Computed values

Pb2SSe (R-3m)
functional: revTPSS
remark: doubtful: it includes the strain energy of another functional's geometry
energy relative to the Amm2 structure: -29.48 meV/atom

TaW (No. 65)
functional: PBEsol
remark: doubtful: it includes the strain energy of another functional's geometry
energy relative to the Amm2 structure: 7.12 meV/atom